Simulation summary

adsorbate-free Cu(111), band of the wag of CH2 bonded to C and S (mixed with the rock of CH3 bonded to C; one mode per cell) at the reacting site after the step EtSH → SEt* + H* (EtSH dissociates at a bond to H), 0.9 nm² cell; r2SCAN+rVV10 (remark: not checked against measurements; the product may have lower forms); IIR per cell (E ⊥ surface) 10 km/mol
clean GaN(0001)-2×2 with Ga adatoms, band of the Ga-O stretch of OH bonded to Ga (one mode per cell) at the reacting site after the step H2O(g) → OH* + H* (at an adatom and the nearest rest atom (bare Ga and bare Ga)), 1.0 nm² cell; PBEsol (remark: not checked against measurements; the product may have lower forms; rough, from few k-points); infrared band strength per cell, summed over the two in-plane axes 0.1 km/mol
otherwise hydrogen-covered (11-20) face of 4H-SiC, band of the bend of SiH bonded to three C (the highest in wavenumber of 3 such; one mode per cell) at the reacting site after the step SiH4(g) → SiH3* + H* (at two bonded surface atoms (bare Si and bare C)), 1.1 nm² cell; r2SCAN+rVV10 (remark: not checked against measurements; the product may have lower forms); IIR per cell (E ⊥ surface) 69 km/mol
amorphous SiO2 with 4.1 OH/nm², band of the torsion of OH bonded to Si (the higher in wavenumber of 2 such; one mode per cell) at the reacting site after the step O-H* + HfCl4 → O-HfCl3* + HCl, 1.5 nm² cell; PBEsol (remark: not checked against measurements; one small patch, and a learned potential made the glass; the product may have lower forms; less sure, as it couples to atoms that were held; rough, from few k-points); infrared band strength per cell, summed over the two in-plane axes 5.2 km/mol
2×1 Si(001) surface (clean except at the reaction site), band of the Ge-H stretch of GeH bonded to Ge and two Si (one mode per cell) at the reacting site before the step Cl* + H* → HCl(g) (at the two atoms of one dimer (Ge-Cl and Ge-H)), 2.4 nm² cell; PBEsol (remark: not checked against measurements); IIR per cell (E ⊥ surface) 14 km/mol
(0001) face of beta-Si3N4 carrying 6.0 NH2 sites and 6.0 NH sites per nm², band of the Mo-F stretch of F bonded to Mo (2 modes per cell) at the reacting site after the step N-MoF5* + N2H4 → N-MoF4(NHNH2)* + HF (earlier: MoF6 binds at N-H and loses F as HF; one surface proton had also moved), 1.5 nm² cell; PBEsol (remark: not checked against measurements; the product may have lower forms; less sure, as it couples to atoms that were held; rough, from few k-points); infrared band strength per cell, summed over the two in-plane axes 240 km/mol
HfO2(-111) (monoclinic, hydroxylated, terminal OH 2.3/nm², bridging OH 2.3/nm²), band of the skeletal bend at Hf bonded to seven O (mixed with the symmetric Hf-O stretch of OH bonded to two Hf; skeletal bend at Hf bonded to two Cl and four O; 2 modes per cell) at the reacting site after the step O-HfCl3* + H2O → O-HfCl2(OH)* + HCl (earlier: HfCl4 binds at O-H and loses Cl as HCl), 1.3 nm² cell; PBEsol (remark: not checked against measurements; the product may have lower forms; less sure, as it couples to atoms that were held); IIR per cell (E ⊥ surface) 12 km/mol
adsorbate-free Ru(0001), band of the symmetric Ru-F stretch of F bonded to three Ru (one mode per cell) at the reacting site after the step MoF6 → MoF5* + F*, 1.0 nm² cell; rev-vdW-DF2 (remark: not checked against measurements; the product may have lower forms); IIR per cell (E ⊥ surface) 0.8 km/mol
amorphous Al2O3 with 7.2 OH/nm², band of the O-H stretch of OH bonded to Al (3 modes per cell), 1.1 nm² cell; r2SCAN+rVV10 (remark: not checked against measurements; one small patch, and a learned potential made the glass); IIR per cell (E ⊥ surface) 44 km/mol
(2×1) Ge(001) with H termination everywhere else, band of the antisymmetric deformation of SiH3 bonded to Ge (4 modes per cell) at the reacting site after the step Si2H6(g) → SiH3* + SiH3* (at the two atoms of one dimer (bare Ge and bare Ge)), 2.6 nm² cell; PBEsol (remark: not checked against measurements; the product may have lower forms; rough, from few k-points); infrared band strength per cell, summed over the two in-plane axes 250 km/mol
AlN(10-10) passivated with one NH2 group on every outermost Al and one H atom on every outermost N, band of the bend of NH bonded to three Al (the higher in wavenumber of 2 such; one mode per cell) at the reacting site before the step N-H* + MoO2Cl2 → N-MoO2Cl* + HCl, 0.9 nm² cell; PBEsol (remark: not checked against measurements; rough, from few k-points); infrared band strength per cell, summed over the two in-plane axes 130 km/mol
hydroxylated β-Ga2O3(010), with 5.8 terminal OH and 5.8 bridging OH per nm², band of the bend of OH bonded to Ga (the highest in wavenumber of 4 such; 2 modes per cell), 1.4 nm² cell; rev-vdW-DF2 (remark: not checked against measurements); IIR per cell (E ⊥ surface) 75 km/mol
clean Si0.25Ge0.75(001)-2×1, band of the Si-H stretch of SiH bonded to two Ge and Si (one mode per cell) at the reacting site after the step SiH4(g) → SiH3* + H* (at the two atoms of one dimer (bare Si and bare Si)), 2.5 nm² cell; PBEsol (remark: not checked against measurements; the product may have lower forms; rough, from few k-points); infrared band strength per cell, summed over the two in-plane axes 8.4 km/mol